Simulation summary

- orthorhombic molybdenum monocarbide (Immm, no. 71), (0 0 1) facet, sites: 1: RPA, on RPBE's structures H2O adsorption energy (RPA) -0.08 eV, NH3 adsorption energy (RPA) -0.74 eV, random-phase approximation (RPA) relative adsorption energy ΔEad(H2O) − ΔEad(NH3) 0.66 eV